- Si vacancy near the interface of nitrided SiO2 on the polar faces of 4H-SiC, 0.6 Å into the 4H-SiC from interface 1, the Si face, (0001), of 4H-SiC against nitrided SiO2, at a site bonded to 3 C + 1 N: TASK (remark: one site in one model; one charge is only metastable; the same calculation in HSE06 missed its lab check) transition level above valence band of 4H-SiC (-3/-4) 3.15 eV